DFT results

[r2SCAN+D3(BJ)] Mg2CdSn3O6 (space group Cm), neutral Cd vacancy, 48-atom cell, from the pure elements: defect formation energy = 4.53 eV
[r2SCAN+rVV10] Cs2CoSe2F (space group P-3m1) (remark: doubtful: a label or description may not fit the structure that was computed): mean electron mass = 0.77 m_e